Formula & Case & Functional & Remark & Ionic polarization P_ion (nominal charges) [μC/cm²] \\
\hline
Al/F co-substituted rutile TiO2 (1 Ti-site Al and 1 O-site F per 8 f.u.) & film orientation: (101), in-plane lattice: clamped to SnO2, space group: P1, configuration: lowest in energy found, axes: ideal rutile cell & DFT (PBEsol) & not checked against measurements; for one orientation of the dopants; the cell is polar, so this may be a frozen ferroelectric's response; undoped rutile TiO2 comes out much too soft; includes local shifts around the defects & 25.1 \\
B/F co-substituted anatase TiO2 with 1 B on the Ti sublattice and 1 F on the O sublattice per 8 f.u. & space group P1, fully optimized lattice, most stable atomic arrangement found, axes referred to ideal anatase with a ≤ b & r2SCAN+rVV10 & not checked against measurements; the cell is polar, so this may be a frozen ferroelectric's response; includes local shifts around the defects & 22.2 \\
rutile-phase TiO2 with 1 substitutional Hf on the Ti sublattice per 8-formula-unit supercell & (110) film at +2% biaxial strain, space group Cm, the ideal rutile cell's axes a ≤ b & DFT-LDA & not checked against measurements; functionals disagree on whether it's polar; for one orientation of the dopants; the cell is polar, so this may be a frozen ferroelectric's response; its symmetry isn't settled; undoped rutile TiO2 comes out much too soft; includes local shifts around the defects & 2.3 \\
perovskite compound BaTiO3 & (111) film clamped to the lattice of SrRuO3, space group R3m, pseudocubic axes a ≤ b ≤ c & DFT (PBEsol) & not checked against measurements; the cell is polar, so this may be a frozen ferroelectric's response & 18.2 \\
8-formula-unit CaTiO3 perovskite supercell with 1 La substituted for Ca and 1 Ga for Ti & single stress-free SQS cell, P1, axes apc ≤ bpc ≤ cpc & DFT-LDA & not checked against measurements; the cell is polar, so this may be a frozen ferroelectric's response; includes local shifts around the defects & 1.7 \\
perovskite-phase CaTiO3 with 1 gallium and 1 niobium co-substituted for titanium in every 8 formula units & lowest-energy configuration found, zero stress, space group P1, pseudocubic axes with a ≤ b ≤ c & DFT-LDA & not checked against measurements; functionals disagree on how polar it is; the cell is polar, so this may be a frozen ferroelectric's response; includes local shifts around the defects & 1.3 \\
anatase TiO2 with 1 Ba for Ti and 1 O vacancy in 16 formula units & lowest arrangement found, stress-free, space group P1, the ideal anatase cell's axes a ≤ b & DFT (PBEsol) & not checked against measurements; the anatase cell is partly reconstructed; functionals disagree on whether it's polar; the cell is polar, so this may be a frozen ferroelectric's response; includes local shifts around the defects & 16.1 \\
TiO2:Mg (rutile, 1 Mg_Ti + 1 V_O in 8 f.u.) & most stable configuration considered, (110) epilayer with +2% biaxial strain, P1 symmetry, undistorted rutile axes ordered so that a ≤ b & DFT-LDA & not checked against measurements; for one orientation of the dopants; the cell is polar, so this may be a frozen ferroelectric's response; undoped rutile TiO2 comes out much too soft; includes local shifts around the defects & 16.8 \\